Simulation summary

Compound; Case; Theory; Remark; Maximum Gibbs energy rise from the reactants or any minimum to a later transition state at 25 °C [kJ mol⁻¹]; log10 of the Eyring rate constant per bond (s⁻¹) at 25 °C and 1 M etchant
aqueous cleavage of the Si-O bond of Si(OSiH3)2(CH3)-OSiH3 (a cluster model of a low-k organosilicate) by HO2⁻ (keeping its O-O bond); associative pathway, 3 additional explicit waters, etchant concentration 1 mol/L; LC-ωPBE-D3(BJ)/SMD//B3LYP-D4; this method missed its lab check; 63.5; 1.7
the aqueous cleavage of the Ti-N bond of Ti(OOH)(OH)2-NHTi(OH)3 (a cluster model of titanium nitride in peroxide) by acid hydrolysis with H3O⁺; 3 further explicit waters, etchant at 1 mol/L, hydrolysis; ωB97M-V/C-PCM//B3LYP-D4; "this method missed its lab check; the metal has fewer neighbors than in many solids, so may react far more easily than its film; the metal may hold too few waters; ωB97M-V's barriers on metals are below measured ones; forms with a further bridge, which can be much lower, were left out"; 42.6; 5.3